Simulation summary

compound & functional & remark & minimum energy thermochemically required for the reaction at 0 K [eV] \\
\hline
gas-phase dissociative electron attachment e⁻ + SnMe3(OSiMe3) → SnMe3 + OSiMe3⁻ & B2GP-PLYP-D3(BJ)//ωB97X-D3(BJ) & not checked against measurements & 1.49 \\